formula	symmetry	system	theory	remark	surface formation energy [J/m²]
Ru3CoNi2	Cm	(010) surface, 7.8 Å film	MACE-MPA-0 (machine-learned potential)	-	2.54
NaCoF3	Pnma	(100) surface, 8.4 Å film	PET-OMat-S (machine-learned potential)	not the ground state	0.54
BaMgIn$_3$(1 0 0) surface	I$\bar{4}$m2	4.8 Å film	vdW-DF-C09	doubtful: it includes the strain energy of another functional's geometry	0.88
TiNb$_2$Mo(1 1 0) surface	Fm$\bar{3}$m	11.3 Å film	LDA	doubtful: it includes the strain energy of another functional's geometry	2.43